F/a-SiO2 at 4.1 F atoms nm⁻², C atom (in CF2; bonded to 2 F, and to O and Si of the surface) of reacted CF2 (inserted into a surface Si-O bond), at a coverage of 0.69/nm² by HSE06 ΔSCF on r2SCAN+rVV10 geometries (remark: its lab check passed, but had no case like this; one small patch, and a learned potential made the glass; the surface is metastable, as it has a lower form; other products may be lower) -> core-level C 1s binding energy (from the vacuum level of the adsorbate-free surface, calibrated to one measured line) 296.91 eV